CeBaN2 (P6_3/mmc, hexagonal), point defect Vac_Ce^{×}, 32-atom supercell, elemental reference states by HSE06 (remark: doubtful: it includes the strain energy of another functional's geometry) => E_form 11.05 eV
YSc2N3 (P-3m1), neutral Y vacancy, 24-atom cell by PBEsol => mean density of states in a window of roughly ±0.4 eV centred on EF 0.372 states/eV per atom
TiSnSe2Te2 (P2/m) by HSE06+D3(BJ) => calculated band gap 0.00 eV
In3MgLa4 (R-3m, rhombohedral) by r²SCAN => mean density of states in a window of roughly ±0.4 eV centred on EF 0.725 states/eV per atom
Al7La3Mg2 (R-3m, rhombohedral), point defect Zn_Al (7-fold site), 1/28 substitution by r²SCAN => energy of substitution 0.03 eV
CdCs3Cl5 (I4/mcm, tetragonal), point defect Vac_Cs^{×} (8-fold site), 36-atom supercell, elemental reference states by r²SCAN => E_form 5.48 eV
L10 CuAu, point defect Zn_Cu, 1/16 substitution by PBEsol => energy of substitution -0.38 eV
SnNi2As (Pmmn, orthorhombic), (0 0 1)-oriented surface, t_film = 19.5 Å by r2SCAN+rVV10 => surface energy γ 1.36 J m⁻²